Compound & Case & Theory & Remark & Result \\
\hline
bulk SnO$_{2}$ (P42/mnm) in which V substitutes for 4.17 mol% of the Sn (dopant density 1.1×10²¹ cm⁻³) & without spin-orbit coupling, periodic arrangement of neutral dopant atoms, undoped bulk r2SCAN cell dimensions & r²SCAN & not checked against measurements & change in VBM energy due to doping, with the host atom cores as reference 0.041 eV; band-unfolding weight of the VBM state 98 %; V contribution to the valence band maximum 0.0 %; energy of the minority-spin valence band edge relative to the majority-spin edge -0.013 eV; E$_{C}$(doped) − E$_{C}$(undoped) with the host cores aligned 0.128 eV; unfolded spectral weight of the conduction band minimum 96 % \\
ZnS in the cubic F-43m structure with 1.56% of the S atoms replaced by I (4.0×10²⁰ cm⁻³) & without spin-orbit coupling, periodic arrangement of neutral dopant atoms, undoped bulk r2SCAN cell dimensions & LAK on r2SCAN geometries & not checked against measurements & change in VBM energy due to doping, with the host atom cores as reference -0.013 eV; band-unfolding weight of the VBM state 98 %; I contribution to the valence band maximum 0.7 %; E$_{C}$(doped) − E$_{C}$(undoped) with the host cores aligned -0.014 eV; unfolded spectral weight of the conduction band minimum 98 %; I share of the CB edge 0.4 % \\
BP (F-43m) with a substitutional silicon concentration of 2.7×10²¹ cm⁻³ (6.25% of the boron sublattice) & without spin-orbit coupling, periodic arrangement of neutral dopant atoms, undoped bulk r2SCAN cell dimensions & TASK on r2SCAN geometries & not checked against measurements & change in VBM energy due to doping, with the host atom cores as reference -0.087 eV; band-unfolding weight of the VBM state 99 %; Si contribution to the valence band maximum 2.5 %; E$_{C}$(doped) − E$_{C}$(undoped) with the host cores aligned -0.216 eV; unfolded spectral weight of the conduction band minimum 99 %; Si share of the CB edge 5.5 % \\
4H-SiC:Mn (P63mc, [Mn] = 3.0×10²¹ cm⁻³, 6.25% of Si sites) & neutral dopant in a periodic supercell, quasi-cubic site with 4 C neighbors, undoped r2SCAN lattice parameters, 3m site symmetry, without SOC & TASK on r2SCAN geometries & not checked against measurements; another form is close in energy, and other methods may prefer it & change in VBM energy due to doping, with the host atom cores as reference -0.175 eV; band-unfolding weight of the VBM state 73 %; Mn contribution to the valence band maximum 1.6 %; energy of the minority-spin valence band edge relative to the majority-spin edge 0.007 eV \\
ZnSe (F-43m) with a substitutional indium concentration of 1.4×10²¹ cm⁻³ (6.25% of the zinc sublattice) & without spin-orbit coupling, periodic arrangement of neutral dopant atoms, undoped bulk r2SCAN cell dimensions & HSE06 on r2SCAN geometries & not checked against measurements; its carriers are neither clearly free nor bound & change in VBM energy due to doping, with the host atom cores as reference 0.003 eV; band-unfolding weight of the VBM state 97 %; In contribution to the valence band maximum 0.8 % \\
2H-WS2 (P63/mmc) with Se on 6.25% of the S sites (2.3×10²¹ cm⁻³) & bulk layered crystal, periodic array of neutral dopants, at the undoped r2SCAN+rVV10 lattice, no spin-orbit coupling & TASK on r2SCAN+rVV10 geometries & not checked against measurements & change in VBM energy due to doping, with the host atom cores as reference 0.004 eV; band-unfolding weight of the VBM state 100 %; Se contribution to the valence band maximum 1.5 %; E$_{C}$(doped) − E$_{C}$(undoped) with the host cores aligned -0.026 eV; unfolded spectral weight of the conduction band minimum 96 %; Se share of the CB edge 3.5 % \\
GaN (P63mc) at a doping level of 1.2×10²¹ cm⁻³ (2.78% substitution of Ga by Al) & without spin-orbit coupling, periodic arrangement of neutral dopant atoms, undoped bulk r2SCAN cell dimensions & TASK on r2SCAN geometries & not checked against measurements & change in VBM energy due to doping, with the host atom cores as reference -0.021 eV; band-unfolding weight of the VBM state 99 %; Al contribution to the valence band maximum 0.2 %; E$_{C}$(doped) − E$_{C}$(undoped) with the host cores aligned 0.030 eV; unfolded spectral weight of the conduction band minimum 100 %; Al share of the CB edge 0.4 % \\
GaAlAs$_{2}$ in the P-4m2 structure with 6.25% Si occupancy of the As sublattice (1.4×10²¹ cm⁻³) & neutral dopants arranged periodically in an ordered alloy, fixed undoped r2SCAN cell, without spin-orbit interaction & r²SCAN & not checked against measurements & change in VBM energy due to doping, with the host atom cores as reference 0.206 eV; band-unfolding weight of the VBM state 92 %; Si contribution to the valence band maximum 8.5 %; E$_{C}$(doped) − E$_{C}$(undoped) with the host cores aligned 0.117 eV; unfolded spectral weight of the conduction band minimum 98 %; Si share of the CB edge 1.8 % \\